DFT results

- ErNiGa4 (space group Cmcm): DFT-r2SCAN SC gap with 4f magnetism ignored 0.097 meV, London penetration depth in the absence of 4f moments 49 nm, superconducting coherence length without 4f magnetic moments 1000 nm, phonon-enhanced Sommerfeld coefficient 6.3 mJ/(K² mol of formula units), DOS at E_F summed over both spin channels 0.31 per eV per atom, unscreened plasma frequency 4.9 eV
- HoZn3 (space group Pnma): DFT-r2SCAN SC gap with 4f magnetism ignored 0.044 meV, London penetration depth in the absence of 4f moments 62 nm, superconducting coherence length without 4f magnetic moments 1700 nm, phonon-enhanced Sommerfeld coefficient 5.3 mJ/(K² mol of formula units), DOS at E_F summed over both spin channels 0.40 per eV per atom, unscreened plasma frequency 3.8 eV
- hexagonal Zn5Nd (space group P6/mmm, No. 191): DFT-r2SCAN SC gap with 4f magnetism ignored 0.13 meV, relative spread of the superconducting gap, neglecting 4f magnetic moments 75 %, London penetration depth in the absence of 4f moments 53 nm, superconducting coherence length without 4f magnetic moments 690 nm, phonon-enhanced Sommerfeld coefficient 6.8 mJ/(K² mol of formula units), DOS at E_F summed over both spin channels 0.32 per eV per atom
- tetragonal Ni2SmAs2 (space group P4/nmm, No. 129): DFT-r2SCAN SC gap with 4f magnetism ignored 0.095 meV, relative spread of the superconducting gap, neglecting 4f magnetic moments 150 %, London penetration depth in the absence of 4f moments 60 nm, superconducting coherence length without 4f magnetic moments 820 nm, phonon-enhanced Sommerfeld coefficient 5.7 mJ/(K² mol of formula units), DOS at E_F summed over both spin channels 0.33 per eV per atom
- TmTl3 (space group Pm-3m): DFT-r2SCAN SC gap with 4f magnetism ignored 0.24 meV, relative spread of the superconducting gap, neglecting 4f magnetic moments 18 %, London penetration depth in the absence of 4f moments 37 nm, superconducting coherence length without 4f magnetic moments 520 nm, phonon-enhanced Sommerfeld coefficient 7.5 mJ/(K² mol of formula units), DOS at E_F summed over both spin channels 0.48 per eV per atom
- Dy4Sb3 (space group I-43d): DFT-r2SCAN SC gap with 4f magnetism ignored 0.21 meV, relative spread of the superconducting gap, neglecting 4f magnetic moments 30 %, London penetration depth in the absence of 4f moments 100 nm, superconducting coherence length without 4f magnetic moments 160 nm, phonon-enhanced Sommerfeld coefficient 25 mJ/(K² mol of formula units), DOS at E_F summed over both spin channels 0.95 per eV per atom
- orthorhombic SnPtTb (space group Pnma, No. 62): DFT-r2SCAN SC gap with 4f magnetism ignored 0.077 meV, London penetration depth in the absence of 4f moments 63 nm, superconducting coherence length without 4f magnetic moments 960 nm, phonon-enhanced Sommerfeld coefficient 4.7 mJ/(K² mol of formula units), DOS at E_F summed over both spin channels 0.45 per eV per atom, unscreened plasma frequency 3.8 eV
- tetragonal RhNdSi3 (space group I4mm, No. 107): DFT-r2SCAN SC gap with 4f magnetism ignored 0.26 meV, relative spread of the superconducting gap, neglecting 4f magnetic moments 59 %, London penetration depth in the absence of 4f moments 56 nm, superconducting coherence length without 4f magnetic moments 340 nm, phonon-enhanced Sommerfeld coefficient 5.7 mJ/(K² mol of formula units), DOS at E_F summed over both spin channels 0.32 per eV per atom